Computed values

Task: estimate the BEEF-vdW result for Cu2In4SbPTe4 in C222 (remark: without LO-TO splitting).
Answer: highest-frequency Γ mode without LO–TO splitting 272 1/cm